First-principles data

Formula	System	Functional	Remark	Bader charge of Mg (ground state) [e]	Bader charge of Mg (with the core hole, counting its charge) [e]
bare MgO(100)	surface Mg atom (bonded to 5 O, and to Cl of the adsorbate; level with the adsorbate-free surface's top heavy atom) beside the adsorbed product of the step Si2Cl6 → SiCl3* + SiCl3* (SiCl3 = trichlorosilyl), coverage 0.71 per nm²	r²SCAN on r²SCAN+rVV10 geometries	the product may have lower forms	1.67	2.27